Task: estimate the RPBE//rev-vdW-DF2 result for the reaction Ru(PhEt)(chd)* → Ru(cyclo[CH2CHCHCHCHCH])(PhEt)* + H* on Ru(0001) precovered with 7.5 NH per nm² (1.59 nm² cell, PhEt: ethylbenzene, chd: 1,3-cyclohexadiene) (remark: the reactant is unbound in this method, so this means little).
Answer: forward activation barrier from the adsorbed reactant 1.41 eV